DFT results

Within r2SCAN+U, Cs3TlPu2Cl9 in No. 12 is found to have a nearest neighbours (Pu–Cl) of 2.72 Å, a nearest neighbours (Tl–Cl) of 3.06 Å and a nearest neighbours (Cs–Cl) of 3.62 Å. Within DFT-r2SCAN, LaPd2Zn2 in No. 12 is found to have a nearest neighbours (Pd–Zn) of 2.54 Å and a nearest neighbours (La–Pd) of 3.09 Å. La5IrS4 in No. 139 was studied in r2SCAN+rVV10, where its nearest neighbours (La–Ir) equals 2.84 Å and its nearest neighbours (La–S) equals 2.94 Å. Within DFT-r2SCAN, ZrTi2PtN in P4/mmm is found to have a nearest neighbours (Ti–N) of 2.05 Å, a nearest neighbours (Zr–N) of 2.20 Å and a nearest neighbours (Zr–Pt) of 2.90 Å. Pd3Bi in P63/mmc was studied in DFT-r2SCAN, where its nearest neighbours (Pd–Pd) equals 2.84 Å and its nearest neighbours (Pd–Bi) equals 2.90 Å. Within r2SCAN+rVV10, RbIBrF in No. 160 is found to have a nearest neighbours (I–F) of 2.21 Å, a nearest neighbours (I–Br) of 2.62 Å and a nearest neighbours (Rb–F) of 2.77 Å. Within r2SCAN+U, Co2Ta2O7 in No. 12 is found to have a nearest neighbours (Ta–O) of 1.84 Å and a nearest neighbours (Co–O) of 2.02 Å. Within DFT-r2SCAN, ScCo in Pm-3m is found to have a nearest neighbours (Sc–Co) of 2.72 Å. Within r2SCAN+rVV10, NaTlCeCl6 in No. 163 is found to have a nearest neighbours (Ce–Cl) of 2.63 Å, a nearest neighbours (Na–Cl) of 2.77 Å and a nearest neighbours (Tl–Cl) of 3.13 Å. Within DFT-r2SCAN, Cs2TlCu2F7 in No. 139 is found to have a nearest neighbours (Cu–F) of 1.90 Å, a nearest neighbours (Tl–F) of 2.89 Å and a nearest neighbours (Cs–F) of 2.97 Å. Within DFT-r2SCAN, Sc5NiAl4 in No. 123 is found to have a nearest neighbours (Sc–Ni) of 2.76 Å and a nearest neighbours (Sc–Al) of 2.91 Å. Within DFT-r2SCAN, ThO2 in Pnma is found to have a nearest neighbours (Th–O) of 2.32 Å. Cs3V4O8(TeO3)2Cl in No. 58 was studied in r2SCAN+U, where its nearest neighbours (V–O) equals 1.61 Å, its nearest neighbours (Te–O) equals 1.87 Å, its nearest neighbours (Cs–O) equals 3.12 Å and its nearest neighbours (Cs–Cl) equals 3.41 Å. Within DFT-r2SCAN, CuSnBi in No. 216 is found to have a nearest neighbours (Cu–Bi) of 2.87 Å and a nearest neighbours (Cu–Sn) of 2.87 Å. Within DFT-r2SCAN, PrNi2Ge2 in I4/mmm is found to have a nearest neighbours (Ni–Ge) of 2.36 Å and a nearest neighbours (Pr–Ge) of 3.21 Å. Na2SnSi2O7 in No. 2 was studied in DFT-r2SCAN, where its nearest neighbours (Si–O) equals 1.59 Å, its nearest neighbours (Sn–O) equals 2.02 Å and its nearest neighbours (Na–O) equals 2.35 Å. CuPtS2 in No. 53 was studied in DFT-r2SCAN, where its nearest neighbours (Cu–S) equals 2.29 Å and its nearest neighbours (Pt–S) equals 2.32 Å. Within r2SCAN+rVV10, CsKNaAs in No. 164 is found to have a nearest neighbours (Na–As) of 3.09 Å, a nearest neighbours (K–Na) of 3.48 Å and a nearest neighbours (Cs–K) of 3.68 Å. Cs2Bi2NpS6 in No. 12 was studied in r2SCAN+rVV10, where its nearest neighbours (Np–S) equals 2.71 Å, its nearest neighbours (Bi–S) equals 2.82 Å and its nearest neighbours (Cs–S) equals 3.47 Å. Pb2HIO6 in No. 1 was studied in DFT-r2SCAN, where its nearest neighbours (H–O) equals 0.98 Å, its nearest neighbours (I–O) equals 1.83 Å and its nearest neighbours (Pb–O) equals 2.45 Å. Within r2SCAN+rVV10, CsPuCl4 in No. 14 is found to have a nearest neighbours (Pu–Cl) of 2.65 Å and a nearest neighbours (Cs–Cl) of 3.41 Å. Within DFT-r2SCAN, RbKSi2O5 in P21/c is found to have a nearest neighbours (Si–O) of 1.57 Å, a nearest neighbours (K–O) of 2.59 Å and a nearest neighbours (Rb–O) of 2.91 Å. Within DFT-r2SCAN, Ti4VIn3 in No. 123 is found to have a nearest neighbours (Ti–V) of 2.64 Å and a nearest neighbours (Ti–In) of 2.95 Å. Within DFT-r2SCAN, Sr2Pd3Ga5 in No. 72 is found to have a nearest neighbours (Pd–Ga) of 2.54 Å and a nearest neighbours (Sr–Ga) of 3.24 Å. Ca2AgAu4Zn3 in No. 115 was studied in DFT-r2SCAN, where its nearest neighbours (Au–Zn) equals 2.50 Å, its nearest neighbours (Ag–Au) equals 2.74 Å and its nearest neighbours (Ca–Au) equals 3.17 Å. K3YU2O9 in P-3m1 was studied in DFT-r2SCAN, where its nearest neighbours (U–O) equals 2.03 Å, its nearest neighbours (Y–O) equals 2.25 Å and its nearest neighbours (K–O) equals 3.01 Å. Within DFT-r2SCAN, Cs2Cd2F7 in C2/m is found to have a nearest neighbours (Cd–F) of 2.07 Å and a nearest neighbours (Cs–F) of 2.96 Å. Within DFT-r2SCAN, Ti2Ag3 in No. 129 is found to have a nearest neighbours (Ti–Ag) of 2.79 Å. AgIBr5 in No. 2 was studied in r2SCAN+rVV10, where its nearest neighbours (Ag–Br) equals 2.53 Å and its nearest neighbours (I–Br) equals 2.59 Å. Y2InAs in No. 166 was studied in r2SCAN+rVV10, where its nearest neighbours (Y–As) equals 2.84 Å and its nearest neighbours (Y–In) equals 3.23 Å. K5PaS5 in No. 12 was studied in r2SCAN+rVV10, where its nearest neighbours (Pa–S) equals 2.61 Å and its nearest neighbours (K–S) equals 2.99 Å. Fe14AlGe in No. 65 was studied in DFT-r2SCAN, where its nearest neighbours (Fe–Fe) equals 2.45 Å, its nearest neighbours (Fe–Al) equals 2.50 Å and its nearest neighbours (Fe–Ge) equals 2.50 Å.